Simulation summary

## Pr3AsSe2 (Immm, orthorhombic)
PBEsol with Hubbard-I f levels results
calculated band gap in the Hubbard-I approximation (zero or set by a 4f level): 0.00 eV